Sn2Zr3Sc (space group P-4m2), Sb_Sn defect, 1 in 8 by HISS → DOS within ~0.4 eV of EF 0.606 states/eV per atom
Ni5Pt4 (space group I4/mmm), (1 0 0) slab, 11.7 Å film by EAM (force field) → surface energy 2.54 J m-2
Ga2ZnPdSc4 (space group R-3m), (11-20) slab, 7.0 Å film by DFT-HSE06 (remark: doubtful: it includes the strain energy of another functional's geometry) → surface energy 1.36 J m-2
Pd2Sc3 (space group P4/mbm), (1 0 0) slab, 3.6 Å film by DFT-PBEsol → surface energy 1.59 J m-2
BiCuBaAs (space group P4/nmm) by SevenNet-0 (machine-learned potential) → cell volume per atom 28.3 Å3/atom
GaCu2BSeS3 (space group Cc) by DFT-r2SCAN → E_form -0.48 eV atom⁻¹
Ni4PtFeMn4 (space group P4/m), (1 1 0) slab, 9.4 Å film by DFT-HSE06 → DOS within ~0.2 eV of EF 0.191 states/eV per atom, degree of spin polarisation around EF 8.12 %, maximum local spin moment 4.302 Bohr magnetons
AgPd4O8 (space group C2/m), (1 1 0) slab, 10.4 Å film by DFT-PBEsol → DOS within ~0.2 eV of EF 0.631 states/eV per atom
Bi2PbTe3Se (space group Pm) by r²SCAN+rVV10 → Te–neighbour distance averaged over the 3 closest atoms 3.137 Å, Se–neighbour distance averaged over the 3 closest atoms 2.988 Å
24R-silicon carbide, Li_Si defect (site 4 of 8), 3.12% Li by DFT-HSE06 (remark: doubtful: the moment doesn't fit the electron count, so bands are partly filled on this k-mesh) → calculated widest DOS gap near the Fermi level EF 0.674 eV, calculated electronic gap between occupied and empty levels 0.000 eV, total spin magnetic moment of the cell 1.5 Bohr magnetons, maximum local spin moment 0.337 Bohr magnetons; vs experimental value: undoped SiC (24R, R3m): band gap 2.73 eV (indirect, exciton energy gap, free-exciton binding energy not added, low temperature, optical absorption and luminescence)
dinickel germanide (Ni2Ge) (space group P63/mmc), Mn_Ge defect, 16.7% Mn by DFT-r2SCAN → DOS within ~0.4 eV of EF 0.550 states/eV per atom, degree of spin polarisation around EF -6.05 %, total spin magnetic moment of the cell 5.434 Bohr magnetons, maximum local spin moment 3.826 Bohr magnetons
indium niobate (InNbO4) (space group P2/c), Zn_In defect, 1 in 4 by r²SCAN+rVV10 → calculated widest DOS gap near the Fermi level EF 3.731 eV, calculated electronic gap between occupied and empty levels 0.000 eV